{"compound": "YPt2B", "space_group": "P6222", "method": "r2SCAN", "rms displacement at 298 K (Y, c) [Å]": 0.077, "rms displacement at 298 K (Y, perpendicular to c) [Å]": 0.075, "rms displacement at 298 K (Pt, c) [Å]": 0.077, "rms displacement at 298 K (Pt, perpendicular to c) [Å]": 0.078, "rms displacement at 298 K (B, c) [Å]": 0.084, "rms displacement at 298 K (B, perpendicular to c) [Å]": 0.084}
{"compound": "Ho2NiB4O10", "space_group": "P21/c", "method": "r²SCAN+U", "rms displacement at 298 K (B, a) [Å]": 0.057, "rms displacement at 298 K (B, b) [Å]": 0.060, "rms displacement at 298 K (B, c) [Å]": 0.058, "rms displacement at 298 K (O, a) [Å]": 0.060, "rms displacement at 298 K (O, b) [Å]": 0.065, "rms displacement at 298 K (O, c) [Å]": 0.061}
{"compound": "Cs2MgCl4", "space_group": "Pnma, orthorhombic", "method": "r²SCAN+rVV10", "rms displacement at 298 K (Cl, a) [Å]": 0.184, "rms displacement at 298 K (Cl, b) [Å]": 0.220, "rms displacement at 298 K (Cl, c) [Å]": 0.230}
{"compound": "Np2Se5", "space_group": "P4_2/nmc, tetragonal", "method": "r2SCAN", "rms displacement at 298 K (Np, c) [Å]": 0.090, "rms displacement at 298 K (Np, perpendicular to c) [Å]": 0.089, "rms displacement at 298 K (Se, c) [Å]": 0.100, "rms displacement at 298 K (Se, perpendicular to c) [Å]": 0.091}
{"compound": "C6H6N9Na3O3", "space_group": "P-62c, hexagonal", "method": "r²SCAN+rVV10", "rms displacement at 298 K (Na, c) [Å]": 0.131, "rms displacement at 298 K (Na, perpendicular to c) [Å]": 0.144, "rms displacement at 298 K (C, c) [Å]": 0.131, "rms displacement at 298 K (C, perpendicular to c) [Å]": 0.101, "rms displacement at 298 K (O, c) [Å]": 0.184, "rms displacement at 298 K (O, perpendicular to c) [Å]": 0.129}
{"compound": "CuTi2O2(PO4)2", "space_group": "P2_1/c, monoclinic", "method": "r2SCAN", "rms displacement at 298 K (P, a) [Å]": 0.063, "rms displacement at 298 K (P, b) [Å]": 0.065, "rms displacement at 298 K (P, c) [Å]": 0.070, "rms displacement at 298 K (O, a) [Å]": 0.089, "rms displacement at 298 K (O, b) [Å]": 0.094, "rms displacement at 298 K (O, c) [Å]": 0.097}
{"compound": "SrGaAlSe4", "space_group": "P4/nbm", "method": "r²SCAN+rVV10", "rms displacement at 298 K (Sr, c) [Å]": 0.138, "rms displacement at 298 K (Sr, perpendicular to c) [Å]": 0.109, "rms displacement at 298 K (Ga, c) [Å]": 0.081, "rms displacement at 298 K (Ga, perpendicular to c) [Å]": 0.113, "rms displacement at 298 K (Al, c) [Å]": 0.088, "rms displacement at 298 K (Al, perpendicular to c) [Å]": 0.106}
{"compound": "beta-K2SO4-type Cs2SeO4", "space_group": "Pnma, orthorhombic", "method": "r2SCAN", "rms displacement at 298 K (O, a) [Å]": 0.176, "rms displacement at 298 K (O, b) [Å]": 0.180, "rms displacement at 298 K (O, c) [Å]": 0.177}
{"compound": "orthorhombic perovskite LaTmO3", "method": "r2SCAN", "rms displacement at 298 K (La, a) [Å]": 0.072, "rms displacement at 298 K (La, b) [Å]": 0.084, "rms displacement at 298 K (La, c) [Å]": 0.077, "rms displacement at 298 K (Tm, a) [Å]": 0.062, "rms displacement at 298 K (Tm, b) [Å]": 0.064, "rms displacement at 298 K (Tm, c) [Å]": 0.063}
{"compound": "ThB2O5", "space_group": "C2/c", "method": "r2SCAN", "rms displacement at 298 K (O, a) [Å]": 0.102, "rms displacement at 298 K (O, b) [Å]": 0.125, "rms displacement at 298 K (O, c) [Å]": 0.116}
{"compound": "cuprorivaite (CaCuSi4O10)", "method": "r2SCAN", "rms displacement at 298 K (O, c) [Å]": 0.122, "rms displacement at 298 K (O, perpendicular to c) [Å]": 0.110}
{"compound": "BaSrMgP2", "space_group": "Cmc2_1, orthorhombic", "method": "r²SCAN+rVV10", "rms displacement at 298 K (Mg, a) [Å]": 0.090, "rms displacement at 298 K (Mg, b) [Å]": 0.099, "rms displacement at 298 K (Mg, c) [Å]": 0.112, "rms displacement at 298 K (P, a) [Å]": 0.087, "rms displacement at 298 K (P, b) [Å]": 0.096, "rms displacement at 298 K (P, c) [Å]": 0.104}
{"compound": "RbGaPH", "space_group": "P3m1, trigonal", "method": "r2SCAN", "rms displacement at 298 K (Rb, c) [Å]": 0.172, "rms displacement at 298 K (Rb, perpendicular to c) [Å]": 0.144, "rms displacement at 298 K (Ga, c) [Å]": 0.110, "rms displacement at 298 K (Ga, perpendicular to c) [Å]": 0.099, "rms displacement at 298 K (P, c) [Å]": 0.143, "rms displacement at 298 K (P, perpendicular to c) [Å]": 0.089}
{"compound": "BaAl2SnS6", "space_group": "C2/c, monoclinic", "method": "r²SCAN+rVV10", "rms displacement at 298 K (Sn, a) [Å]": 0.119, "rms displacement at 298 K (Sn, b) [Å]": 0.104, "rms displacement at 298 K (Sn, c) [Å]": 0.094, "rms displacement at 298 K (S, a) [Å]": 0.106, "rms displacement at 298 K (S, b) [Å]": 0.108, "rms displacement at 298 K (S, c) [Å]": 0.102}
{"compound": "NaBa3BiO6", "space_group": "R-3c, rhombohedral", "method": "r2SCAN", "rms displacement at 298 K (O, c) [Å]": 0.094, "rms displacement at 298 K (O, perpendicular to c) [Å]": 0.103}
{"compound": "hR24-WB3", "method": "r2SCAN", "rms displacement at 298 K (W, c) [Å]": 0.041, "rms displacement at 298 K (W, perpendicular to c) [Å]": 0.040, "rms displacement at 298 K (B, c) [Å]": 0.063, "rms displacement at 298 K (B, perpendicular to c) [Å]": 0.054}